A (10-10) film of WRu5 (film thickness ca. 8 Å, Miller–Bravais indices {11-20} in the underlying hexagonal lattice) was studied in LDA, where its DOS near EF (about ±0.2 eV) equals 1.285 states/eV per atom.

Within HSE06, Mg3Ir2RhIn3 (space group P-62m) is found to have a DOS near EF (about ±0.2 eV) of 0.300 states/eV per atom.

Within LDA, the (11-20) surface of Ti2GaC (space group R-3m) (4.6 Å film) is found to have a DOS near EF (about ±0.2 eV) of 0.789 states/eV per atom.

Within LDA, the (111) surface of Ti6CSb2 (space group Fm-3m) (19.1 Å film) is found to have a DOS near EF (about ±0.2 eV) of 1.103 states/eV per atom.

Within LDA, the (110) tetragonal TaWMo2 surface (space group P4/mmm, tetragonal) (6.7 Å thick film) (remark: doubtful) is found to have a DOS near EF (about ±0.2 eV) of 1.068 states/eV per atom.

Within LDA, a (10-10) film of Ni2InGa2 (about 11 Å thick (on the ordered crystal's own axes)) is found to have a DOS near EF (about ±0.2 eV) of 0.462 states/eV per atom.

A (100) film of Hf5In2 (~13 Å slab cut parallel to the {211} planes of the cubic parent structure) was studied in HSE06, where its DOS near EF (about ±0.2 eV) equals 0.780 states/eV per atom.

The (101) surface of Hf2Ni2Ga (space group P4/mbm) (11.8 Å film) was studied in HSE06, where its DOS near EF (about ±0.2 eV) equals 0.487 states/eV per atom.

Within LDA, monoclinic NbMoAl6 (space group C2/m, monoclinic) is found to have a DOS near EF (about ±0.2 eV) of 0.378 states/eV per atom, a spin polarization ratio near the Fermi energy of 8.94 % and a maximum atom-resolved spin moment of 0.206 μ_B.

the (100) monoclinic V3PtN surface (space group C2/m, monoclinic) (4.4 Å thick film) was studied in HSE03, where its DOS near EF (about ±0.2 eV) equals 0.634 states/eV per atom.

Within HSE06, a (10-10) film of Sc3Pt2 (approximately 12 Å thick, with Pd on the outermost Pt sites) is found to have a DOS near EF (about ±0.2 eV) of 0.502 states/eV per atom.

Within PBEsol, the (11-20) trigonal Ru2RhCo3 surface (space group P3m1, trigonal) (5.2 Å thick film) is found to have a DOS near EF (about ±0.2 eV) of 1.311 states/eV per atom, a spin polarization ratio near the Fermi energy of -33.60 % and a maximum atom-resolved spin moment of 1.914 μ_B.